First-principles data

cotunnite hafnium oxide [#62] | r2SCAN | longest distance from Hf to its first shell of neighbours: 2.559 Å